Computed values

the gas-phase dissociation La(OH)(OEt)2 → La(OEt)2 + OH / r²SCAN-D4//ωB97X-D3(BJ) (remark: not checked against measurements) / BDE at 0 K: 4.97 eV
the gas-phase dissociation PdCp(allyl) → PdCp + allyl / CCSD(T)//ωB97X-D3(BJ) (remark: not checked against measurements; a structure keeps a stray imaginary mode) / BDE at 0 K: 3.31 eV
CoCl2·OC4H8 → CoCl·OC4H8 + Cl, isolated molecules, thf: tetrahydrofuran / ωB97M-V//ωB97X-D3(BJ) (remark: not checked against measurements) / BDE at 0 K: 3.82 eV
the gas-phase dissociation PdF(hfac) → PdF + hfac, hfac: hexafluoroacetylacetonato / PBE0-D3(BJ)//ωB97X-D3(BJ) (remark: not checked against measurements) / BDE at 0 K: 2.85 eV
gas-phase dissociation ZnMe(SiMe3) → Zn(SiMe3) + CH3 / CCSD(T)//ωB97X-D3(BJ) (remark: not checked against measurements) / BDE at 0 K: 3.04 eV
gas-phase dissociation YEt2(OH) → YEt2 + OH / ωB97M-V//ωB97X-D3(BJ) (remark: not checked against measurements) / BDE at 0 K: 5.61 eV
gas-phase dissociation Co(NH2)(chd) → Co(chd) + NH2, chd: 1,3-cyclohexadiene / CCSD(T)//ωB97X-D3(BJ) (remark: not checked against measurements; a ground state's spin is unsure; spin-contaminated) / BDE at 0 K: 3.61 eV
gas-phase dissociation NbF4(OtBu) → NbF4 + OtBu / ωB97M-V//ωB97X-D3(BJ) (remark: not checked against measurements) / BDE at 0 K: 4.03 eV
gas-phase dissociation GaMe3(thf) → GaMe2(thf) + CH3, thf: tetrahydrofuran / ωB97M-V//ωB97X-D3(BJ) (remark: not checked against measurements) / BDE at 0 K: 3.40 eV
gas-phase dissociation La(SiMe3)Cl2 → La(SiMe3)Cl + Cl / B2GP-PLYP-D3(BJ)//ωB97X-D3(BJ) (remark: not checked against measurements) / BDE at 0 K: 5.43 eV
the gas-phase dissociation AlMe2(NC4H8) → AlMe(NC4H8) + CH3, ligand: pyrrolidino / ωB97M-V//ωB97X-D3(BJ) (remark: not checked against measurements) / BDE at 0 K: 3.70 eV
the gas-phase dissociation ScCp2H → ScCp2 + H / r²SCAN-D4//ωB97X-D3(BJ) (remark: not checked against measurements) / BDE at 0 K: 2.81 eV
gas-phase reaction BCl2[N(SiMe3)2] → BCl2 + N(SiMe3)2, hmds: bis(trimethylsilyl)amido / PBE0-D3(BJ)//ωB97X-D3(BJ) (remark: not checked against measurements) / BDE at 0 K: 5.46 eV
gas-phase dissociation Ti(NCO)(NMe2)3 → Ti(NMe2)3 + NCO / PBE0-D3(BJ)//ωB97X-D3(BJ) (remark: not checked against measurements) / BDE at 0 K: 4.90 eV
the gas-phase dissociation TeCl(NHtBu) → Te(NHtBu) + Cl / r²SCAN-D4//ωB97X-D3(BJ) (remark: not checked against measurements) / BDE at 0 K: 2.77 eV